DFT results

At the r2SCAN+rVV10 level, an inhibitor layer of FC6H4NH2 (bound by FC6H4NH2 + OH* → C6H5NF* + H2O) on amorphous Al2O3 with 7.2 OH/nm² (1.11 nm² surface unit cell, packing density 0.9 molecules/nm²) (remark: one patch of a glass that a learned potential made; the slab has a lower form) shows a HOMO level of the slab relative to vacuum of -4.81 eV and a lowest unoccupied eigenvalue of the slab, aligned to the vacuum level of -2.25 eV.
According to r2SCAN+rVV10, the etch step (*Si)SiCl3 + HCl(g) → *SiH + SiCl4(g) (HCl breaking the last Si-Si back bond; once the site has reacted with 2 HCl) on Si(110), with one H on each top Si atom (1.25 nm² cell) (remark: its k-points omit Γ, so the gap may be too wide) has a position of the slab's highest filled level prior to reaction, with the vacuum level set to zero of -5.80 eV and a lowest unoccupied level of the slab relative to the vacuum level before reaction of -4.13 eV.
At the r2SCAN+rVV10 level, the etch step (*O)3SiF + ClF3(g) → (*O)2SiF2 + *OClF2 (ClF3 breaking the Si-O back bond) on (101) face of low cristobalite (SiO2) bearing 4.9 F atoms per nm² (cell area 1.63 nm²) shows a position of the slab's highest filled level prior to reaction, with the vacuum level set to zero of -9.39 eV, a lowest unoccupied level of the slab relative to the vacuum level before reaction of -2.32 eV and a change in surface-normal dipole per cell at the TS vs. the pre-reaction surface (outward positive) of 0.34 e Å.
According to r2SCAN+rVV10, the reaction N-SiH3* + N → N-SiH2* + NH (hydrogen abstraction by a radical; following N-H* + SiH3(NiPr2) → N-SiH3* + HNiPr2; the grafted Si is bonded to one NH of the surface) on β-Si3N4(0001) with respective NH2 and NH surface densities of 6.0 and 6.0 nm⁻² (cell area 1.50 nm²) has a highest occupied orbital energy E_HOMO of the reacted slab (vacuum level at zero, any gaseous product desorbed) of -4.30 eV, a lowest unoccupied orbital energy of the slab on the vacuum scale after the step, once any gaseous product has left of -2.16 eV and an outward dipole moment change Δμ per cell after the reaction step, relative to the surface before it, excluding any gas-phase product of -0.05 e Å.
At the r2SCAN+rVV10 level, aminated monoclinic HfO2(001), with 3.8 bridging NH2 and 3.8 bridging OH per nm², after replacing 2.8 NH2 per nm² by Cl (1.05 nm² supercell) (remark: a rebuilt layer, which a real surface needn't reach; the starting surface has a lower form) shows a slab VBM vs. vacuum of -7.19 eV and a slab EC relative to the vacuum level of -3.01 eV.
At the r2SCAN+rVV10 level, a full inhibitor layer of aniline (bound by aniline + OH* → C6H6N* + H2O) on amorphous MoO3, OH coverage 4.1 nm⁻² (native MoOx model) (1.46 nm² surface unit cell, packing density 2.7 molecules/nm²) (remark: one patch of a glass that a learned potential made; this layer may not form) shows a HOMO level of the slab relative to vacuum of -5.26 eV and a lowest unoccupied eigenvalue of the slab, aligned to the vacuum level of -4.60 eV.
At the r2SCAN+rVV10 level, the etch step (*Ge)(*GeH)(*Si)SiH + H(g) → (*Ge)(*GeH)SiH2 + *Si• (H• breaking the Si-Si back bond) on H-terminated Si0.5Ge0.5(100)-(2×1) with one H per dimer atom (at a site with one Si that starts bonded to H at 1.49, Si at 2.36, Ge at 2.40 and Ge at 2.45 Å, whose 2.36 Å bond breaks, 1.22 nm² cell) (remark: its k-points omit Γ, so the gap may be too wide; one random arrangement of the alloy) shows a position of the slab's highest filled level prior to reaction, with the vacuum level set to zero of -5.06 eV and a lowest unoccupied level of the slab relative to the vacuum level before reaction of -3.38 eV.
At the r2SCAN+rVV10 level, the etch step (*Ge)2(*GeH)Ge(OH) + HCl(g) → (*Ge)2(*GeH)GeCl + H2O(g) (HCl replacing OH) on Ge(100)-(2×1) fully covered by OH–Ge–Ge–H dimers, all oriented the same way within the row (at the Ge that starts bonded to O at 1.80, Ge at 2.44, Ge at 2.45 and Ge at 2.52 Å, whose 1.80 Å bond breaks, 1.28 nm² cell) (remark: its k-points omit Γ, so the gap may be too wide) shows a position of the slab's highest filled level prior to reaction, with the vacuum level set to zero of -5.08 eV, a lowest unoccupied level of the slab relative to the vacuum level before reaction of -3.68 eV, a highest occupied orbital energy ε_HOMO of the slab relative to E_vac (post-step, any volatile product removed) of -5.36 eV and a lowest unoccupied orbital energy ε_LUMO of the slab relative to E_vac (post-step, any volatile product removed) of -3.97 eV.
At the r2SCAN+rVV10 level, the etch step *Ga + *NH2 + HF(g) → *Ga-F + NH3(g) (HF turning NH2 into NH3; once the site has reacted with 2 HF) on (10-10) face of GaN with no preadsorbed species (cell area 0.99 nm²) shows a highest occupied orbital energy ε_HOMO of the slab relative to E_vac (post-step, any volatile product removed) of -7.65 eV, a lowest unoccupied orbital energy ε_LUMO of the slab relative to E_vac (post-step, any volatile product removed) of -5.90 eV and an outward surface dipole change per cell from before to after the step, with any gas-phase product removed of -0.60 e Å.